Computed values

We ran r2SCAN+rVV10 on O7Si2W [C2] and found that its crystal density is 4.61 g/cm^3, its formation energy with respect to competing phases is 14 meV per atom and its cohesive energy E_c is 6.55 eV/atom.
We ran r2SCAN+U+rVV10 on Al2NiO4 [R-3m] and found that its shear elastic modulus is 32 GPa and its E is 85 GPa.
We ran r2SCAN+rVV10 on MoSn2Te5 [P312] and found that its crystal density is 6.62 g/cm^3, its formation energy with respect to competing phases is 24 meV per atom, its cohesive energy E_c is 3.42 eV/atom and its electronic density of states at the Fermi level N(E_F) is 0.37 per eV per atom.
We ran a photovoltaic cell's simulation (drift-diffusion, with HSE06's gap and AMSET on r2SCAN's bands) on Ge2Mg5P10Sn3 [Pna2_1] and found that its η_PV (450 nm laser illumination) is 51.2 %, its FF under 450 nm laser irradiation is 87 %, its I_sc per watt of incident laser power at 450 nm is 361 mA/W and its PV cell open circuit voltage under laser light (λ = 450 nm) is 1.62 V.
We ran HSE06 hybrid DFT on Ni5Cm4Hf5Ge4As2F10 [R3m] and found that its ΔH_f is -2.30 eV/atom.
When MgSe3Zn2 [Cc] is calculated with HSE06 hybrid DFT, the theoretical E_gap is 2.79 eV.
We ran r2SCAN meta-GGA on MoO4Zn [P2/c] and found that its compression modulus is 148 GPa.
We ran r2SCAN+rVV10 on BiIrO6Sc [P4_2nm] and found that its volume is 12.3 Å³ per atom.
When OS3Sn2 [P-3] is calculated with r2SCAN+rVV10, the ΔH_f is -0.81 eV/atom.
We ran r2SCAN meta-GGA on Ba3LaTiV3O12 [R-3m] (remark: the magnetic order is undecided) and found that its magnetic moment per atom is 0.20 μB per atom.
When the (116) facet of As2Be4S [P4_2/nmc] is calculated with r2SCAN+rVV10, the γ_surf is 0.76 J/m².
We ran r2SCAN meta-GGA on CuO2Ti4 [Cmcm] and found that its crystal density is 5.69 g/cm^3, its formation energy with respect to competing phases is 50 meV per atom, its cohesive energy E_c is 5.71 eV/atom and its electronic density of states at the Fermi level N(E_F) is 0.55 per eV per atom.
When LiO3Sc2 [Immm] is calculated with r2SCAN meta-GGA, the magnetic moment per atom is 0.00 μB per atom.
When SiSn2Te6 [P-31m] is calculated with r2SCAN+rVV10, the magnetic moment per atom is 0.00 μB per atom.
When C2Cu4MnS2 [P-1] is calculated with r2SCAN+rVV10, the volume is 14.4 Å³ per atom.
We ran r2SCAN meta-GGA on NdTa2Zr3 [Pmm2] and found that its ΔH_f is 0.07 eV/atom.
When Sc2SeTe2 [Cmc2_1] is calculated with r2SCAN+rVV10, the volume is 27.7 Å³ per atom.
When the (20-1) facet of Cs4N10O [C2] is calculated with r2SCAN+rVV10 (remark: perhaps lowered by a distortion), the γ_surf is 0.28 J/m².
When GeMnN3Zr [Pm] is calculated with r2SCAN meta-GGA, the ΔH_f is -0.86 eV/atom.
We ran HSE06 hybrid DFT on YScS3 [Pnma] and found that its theoretical E_gap is 2.76 eV.
When Sc27WIn6Al20 [Pm-3m] is calculated with DFT (PBEsol), the crystal density is 4.18 g/cm^3, the formation energy with respect to competing phases is 21 meV per atom and the electronic density of states at the Fermi level N(E_F) is 0.48 per eV per atom.
We ran r2SCAN meta-GGA on Ra3SrSi2O8 [P-3m1] and found that its mass of H₂O taken up from ice in the first step relative to the material's initial mass is 7.6 %.
We ran r2SCAN meta-GGA on Mo2O6Zr [Pbcn] and found that its ΔH_f is -2.61 eV/atom.
We ran r2SCAN+U on NiFe2O4 [C2/m] and found that its energy lowering from the most stable collinear to a spiral spin structure is 5.6 meV per magnetic atom.
We ran r2SCAN meta-GGA on Ru2SiTi2 [P-3m1] and found that its volume is 13.9 Å³ per atom.
When rocksalt CCr (non-spin-polarized) is calculated with r2SCAN meta-GGA, the ΔH_f is 0.28 eV/atom.
When SnSr2Tl2Zn [P3m1] (reaction: uptake_N2) is calculated with the RPA on a reaction (on r2SCAN's orbitals, with some energies from r2SCAN) (remark: from its rivals), the −ΔE_RPA for N2 uptake is 0.92 eV per molecule.
When Ca3LaLi2N4Ni2 [P-4] is calculated with r2SCAN meta-GGA, the volume is 15.5 Å³ per atom.
When Au2NV [Pm] is calculated with r2SCAN meta-GGA, the magnetic moment per atom is 0.00 μB per atom.
When Cu2O3 [R-3c] is calculated with r2SCAN+rVV10, the volume is 9.3 Å³ per atom.
When Bi2MnZr6 [P-62m] (double counting: fixed, bands: pbesol, kelvin: 600) is calculated with PBEsol+DMFT at 600 K with a fixed double counting, paramagnetic, the DMFT bandgap E_g in the PM phase is 0.0 eV, the DMFT mass renormalization is 1.36, the DMFT electronic specific heat coefficient per formula unit is 38.9 mJ/(mol K²), the maximum single-axis long-lived local moment of the paramagnetic phase from DMFT is 1.19 μB and the max. local √⟨m_z²⟩ (DMFT) is 2.34 μB.
When FeReF7 [P1] is calculated with r2SCAN+U+rVV10 (remark: the magnetic order is undecided), the maximum on-site magnetic moment is 3.52 μB, the μ_0M_s is 0.22 T and the energy advantage of parallel spin alignment over the best alternative arrangement is -12 meV per magnetic atom.